Simulation summary

formula  space group  method  result
NiPtIrSi$_3$  #160  PET-OMat-S (machine-learned potential)  Hill-averaged shear modulus G$_H$ 25.38 GPa; Hill Young's modulus E$_H$ 71.76 GPa; C$_{11}$ 168.4 GPa; C$_{12}$ 130.1 GPa; C$_{13}$ 109.1 GPa; C$_{33}$ 213.3 GPa
LiCa4P3N6  Im-3m  SevenNet-0 (machine-learned potential)  Hill-averaged shear modulus G$_H$ 21.29 GPa; Hill Young's modulus E$_H$ 57.80 GPa; C$_{11}$ 134.7 GPa; C$_{12}$ 33.81 GPa; C$_{44}$ 10.90 GPa; polycrystalline Poisson's ratio ν (Hill average) 0.357
Al1 As3 Ga2 In1 Sb1  Cm  MACE-MPA-0 (machine-learned potential)  Hill-averaged shear modulus G$_H$ 26.76 GPa; Hill Young's modulus E$_H$ 69.16 GPa; highest Γ-point phonon frequency of the simulation cell 324.9 cm^-1; alloy formation enthalpy from the Fmm2 parent compounds Ga$_2$Al$_2$As$_3$Sb and Ga$_2$In$_2$As$_3$Sb 3.250 meV atom⁻¹; polycrystalline Poisson's ratio ν (Hill average) 0.292; Vickers hardness H$_V$ from an empirical formula 4.041 GPa
Al$_2$Ni$_3$Y  #65  PET-OMat-S (machine-learned potential)  Hill-averaged shear modulus G$_H$ 64.26 GPa; Hill Young's modulus E$_H$ 164.0 GPa; polycrystalline Poisson's ratio ν (Hill average) 0.276; isotropic aggregate V$_P$ 5.930 km s⁻¹; S-wave velocity of the polycrystalline material 3.298 km s⁻¹; θ$_D$ from the mean sound velocity 444.0 K
Sn$_4$Co$_2$Pd  #166  SevenNet-0 (machine-learned potential)  Hill-averaged shear modulus G$_H$ 32.25 GPa; Hill Young's modulus E$_H$ 88.48 GPa; C$_{11}$ 154.0 GPa; C$_{12}$ 100.2 GPa; C$_{13}$ 96.71 GPa; C$_{33}$ 141.1 GPa
FrCsBr2Cl2  P-1  PET-MAD-S 1.6 (machine-learned potential)  Hill-averaged shear modulus G$_H$ 8.18 GPa; Hill Young's modulus E$_H$ 20.38 GPa; highest Γ-point phonon frequency of the simulation cell 249.8 cm^-1; alloy formation enthalpy from the C2/m parent compounds FrBrCl and CsBrCl -19.13 meV atom⁻¹; polycrystalline Poisson's ratio ν (Hill average) 0.246; isotropic aggregate V$_P$ 2.486 km s⁻¹
Zn$_3$ScY$_2$  #123  PET-OMAD-S (machine-learned potential)  Hill-averaged shear modulus G$_H$ 32.81 GPa; Hill Young's modulus E$_H$ 84.03 GPa; C$_{11}$ 86.84 GPa; C$_{12}$ 50.97 GPa; C$_{13}$ 51.79 GPa; C$_{33}$ 92.26 GPa
CdCu$_4$Ca  #216  MACE-MPA-0 (machine-learned potential)  Hill-averaged shear modulus G$_H$ 32.97 GPa; Hill Young's modulus E$_H$ 86.54 GPa; C$_{11}$ 112.3 GPa; C$_{12}$ 59.07 GPa; C$_{44}$ 38.05 GPa; polycrystalline Poisson's ratio ν (Hill average) 0.312
Nb$_3$VCN$_3$  #156  SevenNet-l3i5 (machine-learned potential)  Hill-averaged shear modulus G$_H$ 143.1 GPa; Hill Young's modulus E$_H$ 374.6 GPa; C$_{11}$ 528.3 GPa; C$_{12}$ 252.0 GPa; C$_{13}$ 157.0 GPa; C$_{33}$ 770.1 GPa
Zr$_3$Sc  #187  PET-OMat-S (machine-learned potential)  Hill-averaged shear modulus G$_H$ 40.22 GPa; Hill Young's modulus E$_H$ 103.1 GPa; C$_{11}$ 134.3 GPa; C$_{12}$ 48.64 GPa; C$_{13}$ 48.66 GPa; C$_{33}$ 150.9 GPa
VCaBr$_5$Cl  #1  rVV10  Hill-averaged shear modulus G$_H$ 5.58 GPa; Hill Young's modulus E$_H$ 14.78 GPa; largest on-site spin moment 1.028 μB; polycrystalline Poisson's ratio ν (Hill average) 0.325
LaH$_2$I  #164  rVV10  Hill-averaged shear modulus G$_H$ 19.83 GPa; Hill Young's modulus E$_H$ 50.01 GPa; C$_{11}$ 96.06 GPa; C$_{12}$ 27.07 GPa; C$_{13}$ 10.51 GPa